Crystal  System  Method  Remark  Quadrupole interaction constant C_Q of the ⁷¹Ga nucleus [MHz]
amorphous-phase InGaZnO₄  Ga atom (bonded to 4 O; 3.33 Å from the defect) at interstitial H (charge -1; as H on metal; nearest metals Zn at 1.6 Å, Ga at 1.8 Å, Ga at 2.7 Å, In at 3.1 Å and Ga at 3.3 Å)  LAK on r2SCAN geometries  such values missed their lab check; a learned potential made the glass; usually not the lowest form at this charge  7.1